DFT results

In1 N2 Sc1 [Pmmn, orthorhombic], at 6 GPa
functional: PET-OMAD-S (machine-learned potential)
mean atomic volume: 11.5 A^3/atom

Ba1 Ca3 La2 [P4/mmm, tetragonal]
functional: HSE06
mean atomic volume: 45.4 A^3/atom

BaCaPtAl [R3m]
functional: AM05
mean atomic volume: 32.6 A^3/atom

Nb1 Si1 Ta2 [Ama2, orthorhombic], -0.5% biaxial strain in the (010) plane
functional: r2SCAN
mean atomic volume: 16.5 A^3/atom